## Al2TaC3 (P-3m1, No. 164), +2% (10-10) biaxial strain
r2SCAN results
volume: 11 Å³ per atom